First-principles data

## shorted capacitor of wurtzite Al0.67Sc0.33N (0001) on Pt(111) and under Hf-ended HfN(111), 8 cation planes thick, ordered alloy with zigzag chains of the rarer cation, fcc Pt and rock-salt HfN strained to fit the film, abrupt single-domain model, at the top electrode
LDA on r2SCAN+rVV10 geometries results
remark: the same calculation in r2SCAN+rVV10 missed its lab check; a band edge may be pinned at the Fermi level; includes any change in the interface's bonding
change in electron barrier height on polarisation reversal (pointing away from the electrode minus towards it): 0.52 eV